{"formula": "Cu2PdAuO4", "sg": "Pnnm", "xc": "r²SCAN", "remark": "the magnetic order is undecided", "net moment [μB/atom]": 0.00}
{"formula": "palladium boride Pd4B", "sg": "Pm, monoclinic", "xc": "r²SCAN", "net moment [μB/atom]": 0.00}
{"formula": "Ca7YCu6O12Cl4", "sg": "Amm2, orthorhombic", "xc": "r2SCAN+rVV10", "net moment [μB/atom]": 0.00}
{"formula": "SrCaTeSe", "sg": "P63mc, hexagonal", "xc": "r2SCAN+rVV10", "net moment [μB/atom]": 0.00}
{"formula": "NaCd26Se26At", "sg": "R3m, rhombohedral", "xc": "HSEsol", "net moment [μB/atom]": 0.00}
{"formula": "Ce4Os7 intermetallic", "sg": "P-3m1, trigonal", "xc": "r²SCAN", "remark": "the magnetic order is undecided", "net moment [μB/atom]": 0.10}
{"formula": "cesium actinium thorium telluride CsAcTh2Te4", "sg": "R-3m, rhombohedral", "xc": "r²SCAN", "net moment [μB/atom]": 0.00}
{"formula": "strontium cobalt nitride Sr10Co4N9", "sg": "P4/n, tetragonal", "xc": "r²SCAN", "remark": "the magnetic order is undecided", "net moment [μB/atom]": 0.09}
{"formula": "titanium silicide TiSi", "sg": "P21, monoclinic", "xc": "r²SCAN", "net moment [μB/atom]": 0.00}
{"formula": "Au2In22Ge9S44", "sg": "P-1, triclinic", "xc": "r2SCANh", "net moment [μB/atom]": 0.00}
{"formula": "scandium gold zinc nitride Sc3AuZn2N", "sg": "Fd-3m, cubic", "xc": "r²SCAN", "net moment [μB/atom]": 0.00}
{"formula": "Cs4Fe5Ge7O24", "sg": "P-1, triclinic", "xc": "r2SCAN+U", "net moment [μB/atom]": 0.00}
{"formula": "MgIn10SnTe12Se6", "sg": "P1", "xc": "r2SCAN+rVV10", "net moment [μB/atom]": 0.00}
{"formula": "KBa4Sr3Bi3Te3", "sg": "P21/m, monoclinic", "xc": "r2SCAN+rVV10", "net moment [μB/atom]": 0.00}
{"formula": "AcInN2", "sg": "Pnma", "xc": "HSE06", "net moment [μB/atom]": 0.00}
{"formula": "gallium oxide GaO", "sg": "Imm2, orthorhombic", "xc": "r²SCAN", "net moment [μB/atom]": 0.00}
{"formula": "silver vanadium oxide Ag4V2O7", "sg": "C2/c, monoclinic", "xc": "r²SCAN", "net moment [μB/atom]": 0.00}
{"formula": "ZrRu2 intermetallic", "sg": "P63/mmc, hexagonal", "xc": "r²SCAN", "net moment [μB/atom]": 0.00}
{"formula": "Ba3Ni17Ga10 intermetallic", "sg": "P-3m1, trigonal", "xc": "r²SCAN", "net moment [μB/atom]": 0.00}
{"formula": "Ru3Zn2Al2 intermetallic", "sg": "I4/mmm, tetragonal", "xc": "r²SCAN", "net moment [μB/atom]": 0.00}
{"formula": "Bi3CuGe5MoO18", "sg": "P1, triclinic", "xc": "r2SCANh", "net moment [μB/atom]": 0.00}
{"formula": "BiAsO3", "sg": "P21212, orthorhombic", "xc": "r²SCAN", "net moment [μB/atom]": 0.00}
{"formula": "PrSmPt intermetallic", "sg": "Pnma, orthorhombic", "xc": "r²SCAN", "remark": "4f moments left out", "net moment [μB/atom]": 0.00}
{"formula": "Ba3Sr2(O2)4F2", "sg": "C2/m, monoclinic", "xc": "r²SCAN", "net moment [μB/atom]": 0.00}
{"formula": "Mg4As2O", "sg": "Pnma", "xc": "r2SCAN+rVV10", "net moment [μB/atom]": 0.00}
{"formula": "cesium zirconium nitride Cs4Zr9N12", "sg": "P-3m1, trigonal", "xc": "r2SCAN+rVV10", "remark": "the magnetic order is undecided", "net moment [μB/atom]": 0.01}
{"formula": "Cs3AsSe3", "sg": "P213, cubic", "xc": "r2SCAN+rVV10", "net moment [μB/atom]": 0.00}
{"formula": "Rb2AgSbTe4", "sg": "Fddd", "xc": "r2SCAN+rVV10", "net moment [μB/atom]": 0.00}
{"formula": "tantalum sulfide Ta5S8", "sg": "C2/m, monoclinic", "xc": "r2SCAN+rVV10", "net moment [μB/atom]": 0.00}
{"formula": "calcium manganese phosphide CaMn2P2", "sg": "P-3m1, trigonal", "xc": "r²SCAN", "net moment [μB/atom]": 0.00}
{"formula": "HfGe", "sg": "P213", "xc": "r²SCAN", "net moment [μB/atom]": 0.00}
{"formula": "ZrBe2 intermetallic", "sg": "P6/mmm, hexagonal", "xc": "r2SCAN+rVV10", "net moment [μB/atom]": 0.00}